Crystal; Symmetry; Case; Method; Computed band gap [eV]; expt.
GaAl2BSb4; Pm; -; DD-r2SCANH; 0.78; -
La3SbTe2; Immm; -; HSE06 hybrid DFT; 0.00; -
KLi2F3; Immm; biaxially strained by +0.8% in the (010) plane; r2SCAN meta-GGA; 8.15; -
WZrSi2; P2_1/m; -; HSE06 hybrid DFT; 0.00; -
Cs2AgAs; Cmcm; +4.5% biaxial strain in the (001) plane; HSE06 hybrid DFT; 1.61; -
CdHg4Se3Te2; Imm2; biaxially strained by -0.8% in the (001) plane; B3PW91; 0.25; -
RuPdSi2; Fm-3m; on the lattice of RuPdGa2; r2SCAN meta-GGA; 0.00; -
anatase-type SnO2; I4_1/amd; -; HSE06 hybrid DFT; 3.47; SnO2 (P42/mnm): band gap = 3.7 eV (n-type)